PW91 run on FeCo3S8 (R-3, No. 148), (0001) in-plane biaxial strain of +2% finished: net spin moment = 0.25 μB/atom
GGA-PBE run on layered perovskite Sr2RuO4 (I4/mmm, No. 139), (001) in-plane biaxial strain of -1.6% finished: net spin moment = 0.03 μB/atom
rSCAN run on GdPt5 (P6/mmm, No. 191) finished: net spin moment = 1.17 μB/atom
LDA run on MoReSe3Te (P3m1, No. 156), at 6 GPa finished: net spin moment = 0.00 μB/atom